Calculated properties

decomposition of adsorbed SiCl3CH3 to adsorbed SiCl2CH3 and adsorbed Cl on silicon-terminated HfSi(210) (indexed with b < c < a) | optB88-vdW//rev-vdW-DF2 (remark: the same calculation in rev-vdW-DF2 missed its lab check) | activation barrier from the adsorbed reactant 0.33 eV | energy of the transition state relative to the gas-phase reactant -0.47 eV
a-SiO2 surface terminated by 4.1 Si-CH3 nm⁻², reaction MoOCl4 → MoOCl4* (with its Mo=O added across a bond of the surface's Si, which opens), 1.45 nm² supercell | r2SCAN+rVV10 (remark: may include the release of crowding strain; one patch of a glass that a learned potential made; the slab may have a lower form) | length of the new Mo-O bond in the product 1.88 Å | length of the new O-Si bond in the product 1.66 Å
interstitial F in a non-crystalline In-Ga-Zn mixed oxide (In:Ga:Zn = 4:1:1 by moles of metal), site where it relaxes to a fluoride ion in the -1 charge state, F coordinated to Ga (1.88 Å) and In (2.32 Å), Fermi level at the CBM, relative to ½F2 | HSE06 (remark: a learned potential made the glass; not checked against measurements; one site in one model) | formation energy (charge -1) -2.57 eV
bare Ir(111) surface, O atom (in MoO2; bonded to Mo) of the adsorbed product of the step MoO2Cl* → MoO2* + Cl* (earlier: MoO2Cl2 dissociates at its bond to Cl), surface concentration Γ = 0.98 nm⁻² | PBEsol ΔSCF on r2SCAN+rVV10 geometries (remark: not checked against measurements; the product may have lower forms) | core-level O 1s binding-energy shift (relative to O bonded to Mo in gaseous MoO2Cl2, after adding the adsorbate-free surface's work function) -3.59 eV
unimolecular decomposition TiCl2(OH)2⁻ → OH + TiCl2(OH)⁻ in vacuum | ωB97M-V//ωB97X-D3(BJ) (remark: not checked against measurements; unsure, as CCSD(T) disagrees; a structure keeps a stray imaginary mode) | dissociation energy at 0 K 4.77 eV
Ti(OiPr)4 adsorbed on bare cubic TaN(100), distorted, molecular adsorption, coverage 0.65 nm⁻² | vdW-DF2 (remark: the same calculation in r2SCAN+rVV10 missed its lab check; the clean slab has a lower form in this method; the thin slab distorts; the surface is metastable, as it has a lower form) | adsorption energy (negative if bound) -3.70 eV
a Si dangling bond (backed by two N and one O) near the interface of Si4O5N2 on Si(001), 1.9 Å into the amorphous Si4O5N2 from interface 1, total charge 0, reaction: Si-H + HF → Si-F + H2 | HISS (remark: one path at one site in one model; not checked against measurements) | energy of the initial state relative to the neutral passivated site alone and HF in the gas -0.26 eV | energy of the transition state relative to the neutral passivated site alone and HF in the gas 1.59 eV | energy of the final state relative to the neutral passivated site alone and HF in the gas -1.25 eV | reaction energy from separated reactants to separated products -1.25 eV
La,Sc-codoped m-Hf0.5Zr0.5O2 (P21/c), 6.25% La and 6.25% Sc per cation site, compensating V_O on 3.12% of O sites, σ = 0, single SQS configuration, Hf14Zr14La2Sc2O62 | r2SCAN+rVV10 (remark: not checked against measurements) | shortest edge of the pseudocubic cell 5.144 Å | middle edge of the pseudocubic cell 5.217 Å | longest edge of the pseudocubic cell 5.282 Å
a free-standing (101) film of 6 cation layers cut from tetragonal (P42/nmc) HfO2, indexed on a 3.6 × 3.6 × 5.2 Å cell, bare, doped with 1 Be for Hf and 1 O vacancy per 45 Å² cell, dopants in the second cation layer | r2SCAN on r2SCAN+rVV10 geometries (remark: the same calculation in r2SCAN+rVV10 missed its lab check; the doped film is only metastable; the doped film is only metastable with the dopants in the middle) | segregation energy from the film's middle (negative if favorable) -1.568 eV per Be
Ni atom inserted into amorphous Al2O3, defect charge -1, energetically preferred site of each cell, arithmetic mean over cells | r2SCAN (remark: a learned potential made the glass) | Bader charge of Ni -0.59 e | net spin moment 1 μB
the reaction Al(CH3)2F* → Al(CH3)F* + CH3* on Al-terminated Al3Ta(110) | harmonic transition-state theory on r2SCAN+rVV10//rev-vdW-DF2 (remark: the same calculation in rev-vdW-DF2 missed its lab check on barriers; the saddle has no imaginary mode on a rigid slab) | log10 of the forward rate constant in s⁻¹ (200 °C) 8.0 | log10 of the forward rate constant in s⁻¹ (300 °C) 8.9 | log10 of the forward rate constant in s⁻¹ (400 °C) 9.6 | log10 of the backward rate constant in s⁻¹ (300 °C, per site at unit coverages) 10.7 | log10 of the reaction probability per collision from the gas (300 °C) 0.0
bare W(110) surface, Cl atom (bonded to 3 W of the surface) of reacted HfCp2Cl2 (split into C10H9ClHf (on W), H (on W) and Cl (on W)), surface concentration Γ = 0.88 nm⁻² | r2SCAN on r2SCAN+rVV10 geometries (remark: other products may be lower) | Bader charge of Cl (ground state) -0.66 e | Bader charge of Cl (with the core hole, counting its charge) -0.14 e | adsorbate's gain of Bader electrons with the core hole (which overstates the charge transfer) 0.55